Calculated properties

Q: What does DFT-r2SCAN give for trigonal Ag3Co4Ir [#156] (remark: doubtful: it includes the strain energy of another functional's geometry)?
A: The formation energy is 0.2 eV/atom.

Task: estimate the DFT-r2SCAN result for Co2Ni2Cu3 [Imm2] (-1% uniaxial strain along [001]).
Answer: volume 11 Å³/atom